DFT results

compound, symmetry, functional, formation energy [eV per atom]
Zr3S4, "Cmmm, #65", r2SCAN meta-GGA, -1.81